Relaxed structures from a DFT study of a Ga dangling bond (backed by two As and one O) near the interface of Al2O3 on cation-terminated In0.5Ga0.5As(001)

They can include metastable forms and reference structures, such as a clean host or a free molecule. Learned potentials proposed many of the starting structures, and made any amorphous part.

A reaction's end (Al58As48Ga28H4In28NO98, net moment 1 μB), relaxed in r2SCAN:
265
Lattice="11.849 0 0 0 11.7451 0 0.4268 0.5867 31.418" pbc="T T T"
In 6.533 5.641 0.019
In 0.474 0.11 0.073
Ga 9.099 3.14 0.097
O 7.897 10.605 0.133
Ga 2.675 3.316 0.241
In 11.435 6.615 0.272
In 6.146 0.066 0.461
Ga 2.923 9.169 0.864
Ga 8.99 9.283 0.858
As 4.4 4.746 1.509
As 7.665 1.816 1.657
As 10.272 4.713 1.655
As 7.55 7.473 1.744
As 1.702 1.672 1.824
As 1.562 7.466 1.827
As 10.568 10.782 1.889
As 4.441 10.629 2.006
In 0.07 3.224 3.119
In 5.943 3.277 3.076
Ga 9.043 0.373 3.225
Ga 3.127 6.085 3.187
Ga 8.905 6.079 3.24
In 6.021 8.967 3.288
In 0.106 9.117 3.32
Ga 3.029 0.353 3.394
As 1.718 4.636 4.626
As 7.664 10.544 4.618
As 4.489 1.801 4.712
As 10.337 1.842 4.71
As 7.547 4.634 4.686
As 4.361 7.59 4.73
As 10.32 7.574 4.669
As 1.712 10.551 4.789
In 6.065 0.248 6.127
In 0.127 6.131 6.106
Ga 8.986 9.079 6.128
In 11.918 0.313 6.164
Ga 3.069 3.22 6.154
Ga 8.95 3.233 6.176
In 6.008 6.138 6.172
Ga 3.055 9.084 6.224
As 7.621 1.732 7.631
As 1.704 1.758 7.622
As 4.418 4.668 7.637
As 10.36 4.687 7.598
As 1.679 7.601 7.633
As 7.616 7.634 7.611
As 10.336 10.547 7.607
As 4.451 10.56 7.627
Ga 3.069 0.281 9.08
Ga 8.988 0.267 9.087
In 6.019 3.196 9.105
In 11.939 3.214 9.093
Ga 3.061 6.141 9.079
Ga 9.012 6.165 9.052
In 6.017 9.081 9.111
In 11.918 9.075 9.091
As 1.689 4.703 10.543
As 7.652 4.7 10.513
As 1.682 10.555 10.524
As 4.428 1.728 10.576
As 10.359 1.726 10.561
As 4.425 7.575 10.555
As 10.36 7.579 10.575
As 7.629 10.549 10.553
In 6.066 0.283 12.045
In 11.956 0.257 12.044
Ga 3.053 3.24 11.987
Ga 9.009 3.249 11.991
In 6.083 6.147 12.027
Ga 3.015 9.047 11.961
Ga 8.965 9.048 12.002
In 11.99 6.146 12.081
As 4.453 4.68 13.45
As 4.422 10.468 13.37
As 1.671 1.82 13.466
As 7.648 1.833 13.474
As 10.375 4.669 13.526
As 7.631 7.621 13.536
As 10.333 10.486 13.452
As 1.693 7.661 13.556
Ga 3.072 11.986 14.715
Ga 8.989 12.017 14.841
Ga 3.214 6.235 14.924
In 5.956 3.19 14.99
Ga 9.072 6.187 15.008
In 5.939 9.051 14.975
In 11.872 3.163 15.072
In 11.78 8.986 15.055
As 1.649 10.651 16.19
As 4.531 1.408 16.303
As 1.932 4.574 16.279
As 7.442 10.779 16.258
As 7.781 4.472 16.404
As 10.439 1.461 16.494
As 4.635 7.433 16.577
As 10.403 7.46 16.693
Ga 2.977 9.024 17.395
Ga 8.774 9.164 17.433
Ga 3.113 2.82 17.591
In 0.525 0.409 18.034
Ga 8.907 2.689 17.974
In 7.099 6.237 18.093
O 1.557 7.975 18.134
In 6.073 0.34 18.26
In 1.387 5.947 18.331
O 7.353 8.242 18.331
O 1.633 2.129 18.584
O 7.831 1.422 18.925
O 4.313 3.362 18.933
H 9.821 6.182 19.049
O 2.781 10.028 19.076
O 8.753 10.191 19.112
N 8.966 5.871 19.51
O 4.313 0.718 19.595
O 3.253 6.014 19.555
Al 1.331 8.931 19.583
H 9.067 4.868 19.671
Al 7.22 9.332 19.723
O 5.709 10.263 19.67
O 0.738 4.616 19.812
Al 4.557 4.866 19.767
O 5.988 5.901 19.829
O 11.496 9.351 19.819
O 11.672 11.781 19.959
Al 1.166 2.933 20.087
Al 10.198 10.659 20.108
Al 4.013 10.798 20.127
H 8.962 6.311 20.429
Al 4.386 2.26 20.564
O 11.932 7.045 20.593
Al 8.018 1.485 20.734
O 11.468 2.517 20.824
O 6.285 2.243 20.886
O 2.326 8.375 20.954
O 9.591 0.518 21.121
O 2.616 2.934 21.098
Al 3.079 6.845 21.076
O 7.221 8.23 21.169
Al 0.468 5.54 21.281
O 8.589 3.141 21.446
O 4.751 4.062 21.362
Al 6.189 6.761 21.395
Al 11.05 8.387 21.363
O 9.62 9.584 21.426
Al 11.437 0.85 21.627
O 3.213 10.659 21.806
Al 6.694 3.72 21.903
O 7.356 11.95 21.915
Al 10.309 3.291 21.959
O 2.142 5.661 22.037
O 4.55 6.941 22.009
O 4.326 1.241 22.175
O 10.946 4.929 22.227
O 1.261 0.943 22.388
O 6.944 5.469 22.355
O 9.89 7.403 22.438
Al 3.088 4.078 22.453
Al 8.508 8.593 22.486
O 0.367 9.116 22.536
Al 2.182 9.294 22.479
Al 6.002 1.108 22.611
Al 8.999 11.514 22.801
Al 2.896 12.144 22.813
O 10.878 11.477 23.05
O 11.028 2.346 23.268
O 6.543 2.72 23.351
Al 10.28 6.058 23.492
O 1.617 3.754 23.616
O 2.891 8.115 23.638
O 4.182 4.75 23.712
O 8.559 9.991 23.67
Al 1.051 2.07 23.8
Al 3.808 6.563 23.844
O 7.618 7.711 23.814
Al 11.835 10.27 23.841
O 8.848 1.195 23.941
Al 7.267 6.015 24.057
O 1.821 10.362 24.091
O 8.954 5.196 24.24
O 6.182 0.48 24.374
O 2.814 1.308 24.358
O 11.765 6.376 24.428
Al 7.344 1.796 24.602
Al 1.19 5.117 24.73
O 5.311 6.833 24.722
Al 10.325 1.682 24.903
Al 2.418 8.998 25.105
Al 8.186 8.956 25.092
O 12.105 1.444 25.237
Al 5.062 4.614 25.248
O 6.812 4.79 25.249
O 11.034 9.568 25.239
O 2.638 5.954 25.252
O 6.368 9.556 25.385
O 9.486 7.571 25.54
Al 8.552 4.15 25.711
Al 11.419 7.783 25.704
O 10.251 3.365 25.785
Al 6.092 11.235 25.849
Al 3.706 1.452 25.887
Al 5.412 8.172 25.896
O 4.655 3.004 25.971
O 7.842 2.531 26.069
O 1.259 8.321 26.215
O 3.743 8.757 26.22
O 9.755 0.501 26.268
O 1.048 4.307 26.309
O 4.582 11.792 26.536
O 8.601 9.704 26.692
Al 10.293 10.512 26.704
Al 0.754 1.046 26.847
O 4.546 5.349 26.892
Al 2.634 5.102 27.024
O 11.152 6.571 27.045
Al 9.387 6.658 27.049
O 2.409 1.485 27.126
Al 11.431 3.665 27.095
O 6.585 7.472 27.074
O 12.107 11.173 27.067
O 6.958 12.056 27.202
O 8.733 5.049 27.254
Al 8.47 1.282 27.371
Al 2.612 8.092 27.6
Al 4.873 3.653 27.744
O 11.56 2.066 27.869
O 1.928 6.45 27.981
Al 7.635 8.84 28.033
Al 5.613 6.329 28.121
O 3.12 3.804 28.206
O 10.825 9.451 28.209
Al 12.116 6.206 28.448
O 4.178 7.549 28.404
O 6.051 9.709 28.425
Al 5.429 12.09 28.36
O 4.928 2.08 28.474
O 8.8 2.667 28.536
O 6.278 4.612 28.473
O 8.871 7.468 28.46
Al 12.219 10.408 28.623
Al 8.024 4.223 28.723
O 11.76 4.494 28.687
O 1.967 9.517 28.69
Al 3.095 1.944 28.764
O 9.252 12.049 28.816
O 3.721 11.892 29.145
Al 10.581 1.4 29.236
Al 5.2 8.561 29.427
Al 9.994 8.475 29.461
O 8.436 9.503 29.518
O 6.202 7.116 29.735
O 11.436 7.185 29.676
O 11.763 11.764 29.724
Al 3.03 10.466 29.767
Al 8.093 11.163 29.795
O 6.531 12.017 29.833
O 1.726 2.126 29.912
Al 0.648 3.534 30.024
O 8.335 4.756 30.432
O 10.9 2.675 30.566
O 4.186 9.372 30.583
H 4.133 3.253 30.68
O 1.503 4.652 31.061
O 10.465 8.82 31.176
O 2.144 10.773 31.251

A reaction's end (Al58As48Ga28H4In28NO98, net moment 1 μB), relaxed in r2SCAN:
265
Lattice="11.849 0 0 0 11.7451 0 0.4268 0.5867 31.418" pbc="T T T"
In 0.457 0.109 0.046
In 6.531 5.619 0.012
Ga 9.101 3.128 0.095
O 7.879 10.595 0.12
Ga 2.662 3.3 0.231
In 11.435 6.601 0.263
In 6.134 0.061 0.444
Ga 8.977 9.274 0.836
Ga 2.911 9.169 0.852
As 4.388 4.734 1.505
As 7.655 1.806 1.651
As 10.265 4.707 1.653
As 7.54 7.462 1.733
As 1.684 1.657 1.815
As 1.554 7.462 1.82
As 10.553 10.775 1.874
As 4.431 10.625 1.999
In 0.058 3.212 3.11
In 5.931 3.265 3.067
Ga 9.028 0.36 3.215
Ga 3.116 6.077 3.177
Ga 8.892 6.07 3.232
In 6.008 8.954 3.272
In 0.088 9.11 3.304
Ga 3.012 0.342 3.385
As 1.703 4.627 4.618
As 7.646 10.532 4.61
As 4.47 1.793 4.704
As 10.319 1.832 4.703
As 7.531 4.624 4.682
As 4.344 7.585 4.724
As 10.303 7.569 4.662
As 1.694 10.539 4.782
In 6.046 0.237 6.116
Ga 3.05 3.211 6.147
In 0.108 6.12 6.094
Ga 8.965 9.069 6.122
In 11.898 0.302 6.156
Ga 8.932 3.221 6.172
In 5.986 6.127 6.164
Ga 3.033 9.072 6.22
As 7.597 1.72 7.626
As 1.681 1.75 7.614
As 4.395 4.66 7.632
As 10.341 4.682 7.591
As 1.653 7.588 7.629
As 7.589 7.626 7.604
As 10.312 10.538 7.602
As 4.427 10.556 7.619
Ga 8.983 6.154 9.047
Ga 3.047 0.274 9.078
Ga 8.963 0.253 9.09
In 5.996 3.185 9.103
In 11.918 3.205 9.089
Ga 3.032 6.126 9.08
In 5.99 9.075 9.106
In 11.888 9.059 9.087
As 1.66 4.69 10.549
As 7.627 4.69 10.508
As 4.394 7.571 10.542
As 1.65 10.549 10.509
As 4.399 1.726 10.575
As 10.327 1.726 10.553
As 10.317 7.574 10.571
As 7.591 10.545 10.558
In 11.93 0.254 12.035
Ga 3.031 3.233 12.007
Ga 8.978 3.238 12.003
In 6.059 6.145 12.019
Ga 2.98 9.038 11.955
Ga 8.916 9.029 12.018
In 6.038 0.288 12.064
In 11.938 6.128 12.081
As 4.431 4.693 13.448
As 4.39 10.457 13.356
As 10.274 10.509 13.426
As 1.639 1.807 13.465
As 7.605 1.85 13.494
As 10.337 4.653 13.538
As 1.629 7.665 13.526
As 7.579 7.609 13.555
Ga 3.04 11.961 14.724
Ga 8.957 0.28 14.867
Ga 3.183 6.274 14.914
In 5.923 3.224 15.039
Ga 9.004 6.135 15.047
In 5.87 9.03 15.017
In 11.72 9.001 15.027
In 11.814 3.113 15.093
As 1.957 4.496 16.197
As 1.585 10.644 16.172
As 7.378 10.79 16.246
As 4.534 1.371 16.289
As 10.409 1.413 16.517
As 7.705 4.501 16.503
As 4.535 7.454 16.601
As 10.323 7.506 16.648
Ga 2.869 9.028 17.452
Ga 8.681 9.164 17.462
Ga 3.133 2.773 17.601
Ga 8.908 2.722 17.916
In 0.564 0.355 18.09
O 1.502 7.884 18.156
In 6.084 0.348 18.311
In 1.6 5.848 18.273
O 7.247 8.229 18.297
In 7.678 6.186 18.458
O 1.63 2.13 18.584
O 7.836 1.472 18.907
O 4.338 3.363 18.914
H 9.661 3.584 18.964
O 2.686 10.027 19.066
O 8.677 10.201 19.118
H 10.142 6.232 19.285
O 3.37 6.019 19.544
O 4.288 0.724 19.579
O 5.663 10.273 19.643
Al 4.677 4.865 19.734
Al 1.155 8.672 19.687
Al 7.157 9.304 19.717
O 0.792 4.663 19.798
N 9.284 6.478 19.769
O 11.364 9.32 19.764
O 6.116 5.875 19.856
O 11.661 11.755 19.977
Al 1.177 2.961 20.083
Al 10.146 10.67 20.096
Al 3.944 10.787 20.09
H 9.224 5.81 20.535
Al 4.393 2.269 20.561
O 12.08 7.167 20.619
Al 8.032 1.507 20.724
O 11.487 2.535 20.812
O 6.294 2.24 20.872
O 2.423 8.38 20.936
O 9.592 0.545 21.101
O 2.632 2.946 21.084
Al 3.165 6.848 21.069
O 7.174 8.273 21.202
O 4.78 4.068 21.344
Al 0.521 5.603 21.258
Al 10.941 8.394 21.332
Al 6.239 6.751 21.42
O 8.587 3.147 21.475
O 9.566 9.656 21.464
Al 11.43 0.865 21.619
O 3.198 10.68 21.793
Al 10.321 3.332 21.925
Al 6.731 3.716 21.9
O 7.359 11.949 21.892
O 2.191 5.677 22.012
O 4.603 6.937 22.035
O 4.331 1.257 22.164
O 10.974 4.986 22.174
O 1.257 0.962 22.375
Al 3.116 4.088 22.434
O 6.979 5.455 22.379
O 0.355 9.163 22.441
O 9.91 7.472 22.521
Al 8.475 8.611 22.499
Al 2.18 9.299 22.45
Al 6.008 1.105 22.594
Al 8.994 11.493 22.778
Al 2.894 12.166 22.789
O 10.869 11.504 23.057
O 11.026 2.384 23.249
O 6.542 2.715 23.344
Al 10.308 6.073 23.485
O 1.626 3.771 23.595
O 2.88 8.111 23.625
O 4.192 4.753 23.704
O 8.529 9.999 23.696
Al 1.05 2.089 23.782
Al 3.811 6.565 23.835
O 7.599 7.703 23.826
Al 11.824 10.261 23.798
O 8.845 1.187 23.925
Al 7.327 5.995 24.057
O 1.799 10.345 24.075
O 8.998 5.187 24.238
O 2.815 1.316 24.343
O 6.181 0.474 24.36
O 11.785 6.377 24.429
Al 7.346 1.79 24.589
Al 1.204 5.115 24.728
O 5.282 6.808 24.767
Al 10.327 1.672 24.869
Al 8.174 8.949 25.102
Al 2.405 8.994 25.091
O 12.106 1.454 25.218
Al 5.075 4.664 25.245
O 11.034 9.557 25.211
O 6.838 4.796 25.255
O 2.648 5.947 25.258
O 6.355 9.547 25.401
O 9.478 7.565 25.55
Al 8.569 4.136 25.708
Al 11.417 7.781 25.7
O 10.254 3.349 25.779
Al 6.085 11.234 25.833
Al 3.711 1.472 25.868
Al 5.399 8.165 25.912
O 4.657 3.03 25.962
O 7.843 2.521 26.064
O 9.76 0.492 26.25
O 1.254 8.317 26.213
O 3.73 8.768 26.215
O 1.053 4.303 26.305
O 4.582 11.809 26.526
O 8.602 9.697 26.698
Al 10.296 10.504 26.68
Al 0.754 1.044 26.824
O 4.552 5.353 26.913
Al 2.639 5.102 27.022
O 11.154 6.565 27.04
O 12.107 11.171 27.049
O 2.408 1.49 27.109
Al 11.436 3.657 27.081
Al 9.39 6.647 27.052
O 6.588 7.471 27.086
O 6.956 12.047 27.192
Al 8.473 1.264 27.347
O 8.751 5.031 27.256
Al 2.607 8.096 27.59
Al 4.877 3.655 27.734
O 11.567 2.062 27.861
O 1.933 6.449 27.981
Al 7.641 8.83 28.034
Al 5.617 6.324 28.127
O 3.12 3.803 28.206
O 10.83 9.441 28.196
Al 5.425 12.097 28.342
Al 12.12 6.2 28.438
O 4.179 7.56 28.394
O 6.067 9.706 28.445
O 4.927 2.084 28.466
O 8.834 2.648 28.532
O 6.292 4.602 28.472
O 8.873 7.453 28.466
Al 12.214 10.413 28.608
Al 3.093 1.945 28.746
Al 8.037 4.204 28.715
O 11.759 4.489 28.678
O 1.961 9.52 28.685
O 9.241 12.031 28.798
O 3.719 11.892 29.133
Al 10.549 1.414 29.209
Al 5.198 8.559 29.428
Al 10.002 8.468 29.452
O 8.446 9.491 29.522
O 6.186 7.103 29.747
O 11.442 7.176 29.671
O 11.745 11.768 29.708
Al 3.026 10.467 29.756
Al 8.079 11.15 29.776
O 6.525 12.024 29.821
O 1.731 2.124 29.909
Al 0.644 3.528 30.009
O 8.337 4.736 30.43
O 10.897 2.67 30.562
O 4.178 9.373 30.58
H 4.136 3.245 30.685
O 1.492 4.643 31.061
O 10.466 8.807 31.174
O 2.138 10.776 31.242

A reaction's end (Al58As48Ga28H4In28NO98, net moment 1 μB), relaxed in r2SCAN:
265
Lattice="11.849 0 0 0 11.7451 0 0.4268 0.5867 31.418" pbc="T T T"
In 6.554 5.62 0.031
In 0.474 0.115 0.061
Ga 9.118 3.131 0.106
O 7.893 10.595 0.127
Ga 2.677 3.313 0.242
In 11.454 6.598 0.275
In 6.151 0.064 0.45
Ga 8.992 9.275 0.845
Ga 2.927 9.179 0.869
As 4.396 4.747 1.514
As 7.662 1.815 1.657
As 10.272 4.714 1.665
As 7.549 7.473 1.745
As 1.691 1.673 1.825
As 1.564 7.474 1.831
As 10.56 10.785 1.882
As 4.442 10.642 2.01
In 0.062 3.222 3.124
In 5.934 3.273 3.075
Ga 9.033 0.37 3.222
Ga 3.119 6.088 3.189
Ga 8.896 6.082 3.243
In 6.014 8.968 3.283
In 0.093 9.121 3.313
Ga 3.018 0.357 3.394
As 1.7 4.644 4.631
As 7.647 10.548 4.621
As 4.47 1.809 4.715
As 10.317 1.846 4.712
As 7.528 4.639 4.687
As 4.344 7.601 4.729
As 10.305 7.583 4.67
As 1.694 10.556 4.788
In 6.042 0.252 6.125
In 0.1 6.135 6.109
Ga 8.966 9.083 6.128
In 11.896 0.317 6.161
Ga 3.046 3.227 6.155
Ga 8.926 3.238 6.175
In 5.981 6.143 6.168
Ga 3.031 9.089 6.222
As 7.59 1.743 7.63
As 1.674 1.768 7.622
As 4.385 4.683 7.639
As 10.321 4.701 7.604
As 1.649 7.608 7.634
As 7.585 7.641 7.609
As 4.419 10.57 7.627
As 10.308 10.557 7.607
Ga 3.036 0.29 9.077
Ga 8.957 0.278 9.082
In 5.989 3.213 9.1
In 11.909 3.231 9.087
Ga 3.018 6.145 9.085
Ga 8.958 6.168 9.062
In 5.987 9.09 9.102
In 11.886 9.082 9.086
As 10.317 1.751 10.55
As 7.592 4.714 10.543
As 4.39 7.589 10.547
As 1.641 10.569 10.523
As 7.584 10.569 10.549
As 4.387 1.753 10.564
As 1.643 4.715 10.56
As 10.311 7.596 10.566
Ga 2.984 9.057 11.945
In 6.029 0.323 12.031
In 11.915 0.29 12.028
Ga 3.006 3.237 11.995
Ga 8.966 3.253 11.999
Ga 8.916 9.062 11.988
In 5.991 6.148 12.056
In 11.908 6.151 12.082
As 4.366 10.522 13.343
As 10.262 10.54 13.42
As 1.633 1.817 13.474
As 7.606 1.844 13.492
As 4.369 4.669 13.498
As 10.327 4.653 13.547
As 7.584 7.623 13.525
As 1.645 7.668 13.523
Ga 3.058 0.279 14.752
Ga 8.959 0.305 14.877
Ga 2.992 6.13 14.941
In 5.928 9.143 14.892
In 5.962 3.235 15.021
Ga 8.968 6.14 14.999
In 11.789 9.096 14.951
In 11.901 3.202 15.094
As 1.606 10.688 16.21
As 4.479 1.496 16.329
As 7.409 10.778 16.288
As 4.415 7.588 16.386
As 10.409 1.513 16.505
As 7.652 4.612 16.523
As 1.703 4.709 16.498
As 10.364 7.56 16.511
Ga 2.76 8.984 17.475
Ga 8.736 9.148 17.459
Ga 3.059 2.935 17.632
In 6.328 6.471 17.768
Ga 8.822 2.685 17.991
In 0.504 0.438 18.068
In 12.077 6.106 18.24
O 1.435 7.857 18.199
In 6.013 12.084 18.278
O 7.412 8.127 18.381
O 1.623 2.148 18.604
O 7.824 1.369 18.92
O 4.355 3.315 18.949
H 9.293 6.424 18.9
H 9.553 4.804 18.985
O 2.699 9.943 19.12
O 8.742 10.144 19.135
N 9.958 5.719 19.212
O 3.509 6.049 19.526
O 4.297 0.655 19.616
O 5.674 10.181 19.642
Al 1.248 8.722 19.706
Al 7.207 9.284 19.734
O 0.812 4.694 19.81
Al 4.663 4.817 19.788
O 6.17 5.799 19.789
O 11.434 9.319 19.847
O 11.684 11.754 19.973
Al 1.196 3.006 20.086
Al 3.974 10.722 20.123
Al 10.19 10.659 20.125
H 10.011 5.784 20.226
Al 4.402 2.222 20.573
O 12.023 7.127 20.632
Al 8.043 1.449 20.738
O 11.499 2.527 20.798
O 6.317 2.184 20.881
Al 3.239 6.825 21.013
O 2.41 8.327 21.003
O 9.617 0.515 21.113
O 2.651 2.948 21.099
O 7.259 8.213 21.182
Al 0.611 5.591 21.293
O 8.626 3.117 21.43
O 4.829 4.018 21.38
Al 6.285 6.7 21.354
Al 11.034 8.432 21.426
O 9.612 9.644 21.498
Al 11.467 0.86 21.623
O 3.23 10.643 21.819
Al 10.35 3.313 21.933
Al 6.753 3.682 21.885
O 7.385 11.9 21.91
O 2.267 5.684 22.031
O 4.668 6.942 22.024
O 4.352 1.225 22.183
O 11.014 4.968 22.169
O 7.019 5.426 22.347
O 1.29 0.947 22.386
Al 3.155 4.075 22.453
O 9.915 7.417 22.452
Al 8.504 8.587 22.515
O 0.409 9.13 22.545
Al 2.234 9.268 22.498
Al 6.035 1.077 22.602
Al 9.035 11.463 22.793
Al 2.919 12.134 22.821
O 10.915 11.482 23.058
O 11.058 2.363 23.248
O 6.595 2.688 23.335
Al 10.337 6.052 23.475
O 1.647 3.771 23.598
O 4.231 4.746 23.711
O 2.95 8.118 23.67
O 8.566 9.972 23.712
Al 1.087 2.082 23.791
Al 3.854 6.557 23.81
O 7.633 7.681 23.834
O 8.883 1.163 23.928
Al 11.885 10.288 23.858
Al 7.353 5.971 24.031
O 1.866 10.363 24.111
O 9.027 5.168 24.223
O 6.213 0.458 24.369
O 2.842 1.327 24.354
O 11.812 6.377 24.42
Al 7.383 1.769 24.591
Al 1.233 5.113 24.737
O 5.31 6.787 24.776
Al 10.356 1.663 24.88
Al 8.199 8.931 25.118
Al 2.46 8.998 25.128
O 12.134 1.434 25.22
O 6.869 4.787 25.246
O 11.068 9.563 25.239
Al 5.102 4.688 25.262
O 2.682 5.934 25.263
O 6.381 9.534 25.406
O 9.515 7.56 25.547
Al 8.594 4.129 25.707
Al 11.453 7.781 25.707
O 10.284 3.343 25.776
Al 6.109 11.222 25.846
Al 3.739 1.483 25.88
Al 5.43 8.147 25.919
O 4.682 3.043 25.972
O 7.875 2.51 26.06
O 1.29 8.315 26.224
O 1.074 4.3 26.311
O 3.773 8.76 26.258
O 9.785 12.232 26.261
O 4.606 11.811 26.53
O 8.626 9.686 26.71
Al 10.318 10.501 26.704
Al 0.78 1.044 26.835
O 4.579 5.363 26.932
Al 2.665 5.102 27.027
O 11.186 6.565 27.043
O 2.433 1.497 27.117
Al 11.456 3.657 27.089
Al 9.421 6.645 27.054
O 6.611 7.464 27.101
O 12.136 11.171 27.067
O 6.979 12.042 27.199
O 8.78 5.028 27.253
Al 8.496 1.262 27.357
Al 2.639 8.09 27.622
Al 4.902 3.661 27.744
O 11.586 2.06 27.865
O 1.957 6.445 27.991
Al 7.662 8.821 28.049
O 3.144 3.806 28.214
Al 5.64 6.327 28.153
O 10.854 9.445 28.214
Al 5.446 12.101 28.35
Al 12.144 6.199 28.449
O 4.2 7.55 28.439
O 4.95 2.087 28.472
O 8.852 2.65 28.534
O 6.318 4.605 28.483
O 8.903 7.45 28.469
O 6.091 9.702 28.456
Al 0.391 10.414 28.626
Al 8.063 4.208 28.722
O 11.776 4.489 28.684
O 1.987 9.519 28.703
Al 3.114 1.952 28.757
O 9.262 12.031 28.807
O 3.74 11.896 29.139
Al 10.574 1.412 29.219
Al 10.025 8.465 29.465
Al 5.226 8.562 29.453
O 8.469 9.487 29.531
O 11.466 7.177 29.679
O 11.767 11.77 29.721
O 6.226 7.112 29.762
Al 3.052 10.473 29.771
Al 8.097 11.147 29.784
O 6.546 12.024 29.826
O 1.748 2.128 29.914
Al 0.661 3.53 30.019
O 8.361 4.741 30.435
O 10.915 2.672 30.568
O 4.206 9.384 30.6
H 4.146 3.25 30.695
O 1.506 4.653 31.064
O 10.483 8.804 31.186
O 2.158 10.785 31.251
